First-principles data

Q: What does r2SCAN+rVV10 give for a Bi dopant on a P site (Bi_P) in zinc-blende InP?
A: The distance from the Bi atom to its nearest neighbour, In (charge 0) is 2.78 Å and the displacement of the Bi atom from the lattice site (charge 0) is 0.01 Å.